Computed values

| Compound | Symmetry | Case | Method | Remark | Result | measured |
|---|---|---|---|---|---|---|
| clean Si(001)-(2×1) surface with As as the topmost atomic layer | - | neutral S atom on Si's site, in-plane supercell area 2.36 nm² | r²SCAN+rVV10 | this method missed its lab check; may include the trapping of the dopant's carrier | fourth-layer segregation energy under a dimer row, referenced to the ninth layer, negative if favourable 0.01 eV; E_seg, 9th → 6th layer (negative if favorable) -0.02 eV | - |
| monoclinic zirconia | - | tellurium replacing oxygen, charge +1, spin 1/2, on the O site with 3 Zr at a mean 2.09 Å, about C1 symmetry, nucleus: O with 4 Zr at 2.18 to 2.30 Å and 1 O at 2.51 Å, 2.88 Å from the atom with the most spin | HSE06 hybrid DFT | this charge is never the stable one | smallest-magnitude principal value of the ¹⁷O hyperfine tensor -20.9 MHz; oxygen-17 hyperfine interaction tensor eigenvalue with the middle absolute value -21.0 MHz; principal component of A(¹⁷O) with the largest absolute value -41.5 MHz; core-polarization contribution to the ¹⁷O isotropic hyperfine coupling constant 5.42 MHz | - |
| initially bare amorphous Al2O3, after adsorbing 0.9 HBr per nm² | - | reaction HBr(g) → HBr(surface, split or whole), 1.11 nm² cell | HSE06//r²SCAN+rVV10 | not checked against measurements; a rebuilt layer, which a real surface needn't reach; one patch of a glass that a learned potential made | average reaction energy from zero to this coverage -2.32 eV | - |
| cubic zinc selenide | - | iron replacing zinc, most stable configuration of each charge state | HSE06 hybrid DFT | not checked against measurements | (1+/0) donor level above the valence band 0.31 eV; rate of change with pressure of E_T − E_V for the (+1/0) level -11 meV/GPa; pressure coefficient of the (+1/0) transition level relative to the conduction band, as depth below the CBM 83 meV/GPa | ZnSe (F-43m): defect level above the valence band 1.1 eV (for Fe, donor (0/+), substitutional on cation site) |
| Si–Si bond rupture in aqueous medium with HF2⁻ as the etching species (silicon represented by the cluster Si(SiH3)F2–SiH3) | - | 6 additional explicit H₂O, etchant at 1 mol L⁻¹, associative reaction path | r²SCAN-D4/SMD//B3LYP-D4 | this method missed its lab check; in ωB97M-V/SMD it lies below a neighboring minimum, so is no barrier from that side | relative Gibbs energy of TS4 (2 H transfers, 25 °C, separated reactants taken as zero) 19.0 kJ mol⁻¹ | - |
| orthorhombic zirconium disilicide (ZrSi2) | No. 63 | Hf impurity, rich limits from the elemental reference phases or the onset of spontaneous vacancy formation, neglecting secondary compound phases | r2SCAN meta-GGA | this method missed its lab check | activation energy for Zr-vacancy-mediated diffusion at equilibrium under Zr-rich conditions, referenced to the most stable site 8.41 eV; activation energy for Zr-vacancy-mediated diffusion at equilibrium under Si-rich conditions, referenced to the most stable site 6.83 eV | - |
| am-SiO2 with 4.1 F per nm² of surface | - | etch step (*O)2SiF2 + CF3(g) → (*O)SiF2• + *OCF3 (CF3• breaking the Si-O back bond, from the O side; once the site has reacted with 1 HF), four-coordinate silicon site, initial bond distances 1.56 and 1.57 Å to fluorine, 1.60 and 1.60 Å to oxygen, 1.45 nm² cell | transition-state theory on HSE06-D3(BJ)//r²SCAN+rVV10 | this method missed its lab check on barriers; a structure isn't fully relaxed; one patch of a glass that a learned potential made; one site of one small amorphous model; semilocal DFT tends to lower or remove radicals' barriers; the surface is metastable, as it has a lower form | log10 of the pseudo-first-order rate constant in s⁻¹ per free site, from the gas at 1 Torr and 25 °C -59.0; log10 of the pseudo-first-order rate constant in s⁻¹ per free site, from the gas at 1 Torr and 250 °C -33.0; log10 of the pseudo-first-order rate constant in s⁻¹ per free site, from the gas at 1 Torr and 600 °C -18.9 | - |
| amorphous Hf2Si2O5N2 | - | reaction Si-N + HBr → Si-Br + H-N of one molecule with one Si-N bond, at one 1.69 Å bond picked for a low transition state, with the attacked Si bonded to 3 O and 1 N, and the leaving N to 1 Si and 3 Hf at angles of 95°, 97° and 138° to the bond | PBE0-D3(BJ) on r²SCAN+rVV10 geometries | a learned potential made the glass; the molecule splits at another bond first; the attacked bond doesn't fully break | computed band gap E_g of the simulation cell (Γ point, product) 5.01 eV | - |
| CoCl2(10-14) with one added CoCl2 unit | - | reaction Co(en)* + 2 Cl* → CoCl2(en)(g) (en = ethylenediamine) at the added Co atom (originally bonded to 4 Cl), 1.49 nm² cell | HSE06-D3(BJ)//r²SCAN+rVV10 | not checked against measurements | etch product desorption energy 1.69 eV | - |
| Ge-Ge bond scission of the Ge model cluster Ge(OH)3-GeH3 by HF in the presence of H3O⁺ in water | - | explicit solvation by 3 extra waters, 1 molar etchant in preassociated form, associative channel | ωB97M-V/C-PCM//B3LYP-D4 | this method missed its lab check | Gibbs free energy of association of the separated reactants into the reactant complex at 25 °C 17.8 kJ mol⁻¹; ΔG_TS1 vs. isolated reactants (Ge–F bond making plus 2 H transfers, T = 25 °C) 32.2 kJ mol⁻¹; relative Gibbs energy of intermediate 1 (adduct, 25 °C, separated reactants = 0) 5.2 kJ mol⁻¹; ΔG‡ of TS2 for Ge–Ge scission with 2 H transfers at 25 °C, measured from the separated reactants 193.9 kJ mol⁻¹; ΔG of the second intermediate vs. separated reactants (bond broken, new group bound to the center, 25 °C) 206.3 kJ mol⁻¹; G_rel of the product complex (25 °C, reference: infinitely separated reactants) 15.1 kJ mol⁻¹ | - |
| Nb-substituted R3m InGaZnO4 (Ga-site fraction 4%, dopant density 4.9×10²⁰ cm⁻³) | - | crystal with separate Ga and Zn layers, neutral dopants in a periodic supercell, undoped r2SCAN lattice parameters, C_s site symmetry, without SOC | TASK on r²SCAN geometries | not checked against measurements; the Fermi level is uncertain | E_F − E_C 1.034 eV | - |
| single gallium adatom on the silicon (100)-(2×1) surface with one hydrogen atom bonded to every dimer atom | - | - | r²SCAN+rVV10 | - | d_TS(ad–H), shortest, lowest-barrier hop 2.63 Å; transition-state height above the clean surface's topmost atom, for the lowest-barrier hop -1.10 Å; Bader charge at the transition state for the most favourable hop 0.31 e; unsigned Hirshfeld spin moment of the adatom in the transition state for the easiest hop 0.26 μB | - |